Simulation summary

Q: What does r²SCAN+SOC give for a Cd_Al center in AlZn₂Te₄ in P4̄2m (substituted fraction x = 1/4)?
A: The density of states within about 0.4 eV of the Fermi energy is 0.523 states/eV per atom.